First-principles data

Crystal & Space group & Case & Theory & Result \\
\hline
Ta & No. 229 & N_i at the pure screw dislocation, b = (1/2)⟨111⟩,, slip vector 1/2⟨111⟩, line sense along ⟨111⟩, one defect per 8.5 Å of dislocation length & PBEsol & nearest-neighbor distance of N at the dislocation core 2.06 Å; Loewdin partial charge of the nitrogen atom at the dislocation core -0.58 e; lowest-energy site to core center distance 3.8 Å; excess Voronoi cell volume at its preferred segregation site in the solute-free core 1.2 % \\
Nb & Im-3m & interstitial N at the 1/2⟨111⟩ screw dislocation, Burgers vector 1/2⟨111⟩, line along ⟨111⟩, one defect per 8.5 Å of line & PBEsol & distance between N and its closest neighboring atom in the bulk 2.02 Å; Löwdin charge of N in the bulk -0.60 e \\
SiC & No. 186 & substitutional N on the C site at the C-core vacancy-type Frank partial, 4H polytype, b = 1/4[0001], ξ along ⟨11-20⟩, faulted (0001) plane, lowest-energy core among those searched, 12.3 Å line length per defect & r2SCAN & distance between N and its closest neighboring atom at the core, charge +1 1.79 Å; q_Löwdin(N) at the dislocation core, defect charge q = +1 -0.90 e; distance of the lowest-energy site from the dislocation core centre, charge state +1 2.3 Å; Voronoi excess volume, before segregation, of its most favourable core site at charge +1 -13.0 % \\